Crystal  Symmetry  Theory  Result
GaAl2PAs2  Cm  PBEsol0  calculated largest Eg near the Fermi energy 2.675 eV; calculated energy gap between occupied and unoccupied states 2.675 eV
AlBPN  I2₁2₁2₁  PBEsol0  calculated electronic band gap 1.97 eV